Simulation summary

DD-RSH-CAM gives Sb on Si's site in β-MoSi2 (P6222) (remark: a further charge may be stable; this method missed its lab check) a highest stable charge of 1 e and a lowest stable charge of 0.00 e.

r²SCAN with HSE06 band edges predicts that Li(Ga) in zincblende GaAs (F-43m, #216) (remark: a further charge may be stable) has a highest stable charge of 0.00 e and a lowest stable charge of -2 e.

r²SCAN+rVV10 with HSE06 band edges predicts that a vanadium-on-In substitution in zincblende InP (F-43m, #216) (remark: a charge may not be stable; this method missed its lab check) has a highest stable charge of 1 e and a lowest stable charge of 0.00 e.

HSE gives Na(i) in cubic BAs (remark: a lower state may be missing; this method missed its lab check) a highest stable charge of 1 e and a lowest stable charge of 0.00 e.